First-principles data

crystal & space group & functional & L* (CIELAB colour) & CIELAB red-green coordinate a* & yellowness (b*) & C* value in CIELAB color space \\
\hline
NdNiSi2 & Cmcm & DFT (r2SCAN) & 75 & 1 & 2 & 3 \\
AuPd3Sb6Te2 & R-3 & DFT (r2SCAN) & 82 & 0.00 & 1 & 1 \\
Ga3Ag6Ca2 & P-62m & DFT (r2SCAN) & 89 & -1 & 3 & 4 \\
Sc2GeSe & Pmmn & DFT (r2SCAN) & 71 & 0.00 & 0.00 & 0.00 \\
Cu4Pt5Co & P4/mmm & DFT (r2SCAN) & 84 & 1 & 7 & 7 \\
Pd3Fe & R-3m & DFT (r2SCAN) & 84 & 1 & 1 & 1 \\
BaAu2Ga5 & C2/m & DFT (r2SCAN) & 85 & 0.00 & -1 & 1 \\
C14 Zn2Ti & P63/mmc & DFT (r2SCAN) & 78 & 0.00 & 4 & 4 \\
Ir9RhV2 & P4/mmm & DFT (r2SCAN) & 87 & 1 & -2 & 2 \\
Rh6ScSiAs3 & P-6m2 & DFT (r2SCAN) & 76 & 2 & 0.00 & 2 \\
Nb4SiC2 & Cmcm & DFT (r2SCAN) & 80 & 1 & 6 & 6 \\
WMo2Te2S4 & P3m1 & r²SCAN+rVV10 & 69 & 1 & -5 & 5 \\
Pd2KSb2 & C2/m & r²SCAN+rVV10 & 77 & -4 & 8 & 9 \\
ZrNbSi2 & Pmc21 & DFT (r2SCAN) & 76 & 0.00 & 4 & 4 \\
PdMgSc & I4mm & DFT (r2SCAN) & 75 & 2 & 4 & 5 \\
AuInSn & Pnma & DFT (r2SCAN) & 90 & -3 & 6 & 7 \\